Computed values

| compound | case | method | remark | Δφ (electrostatic potential in vacuum, above minus below) [mV] | rigid-layer shear mode frequency [cm-1] | layer-breathing mode (LBM) frequency for rigid layers [cm-1] | VB splitting at K (top two bands) [meV] | electrostatic potential offset Δφ of the upper layer relative to the lower (averaged over atomic positions) [mV] |
|---|---|---|---|---|---|---|---|---|
| R-type H-WTe₂ homobilayer with AbA BcB registry | site letters run upward through the stack, cations lowercase and anions uppercase | optB86b-vdW | not checked against measurements | -54.4 | 14.0 | 21.8 | 68 | -51.8 |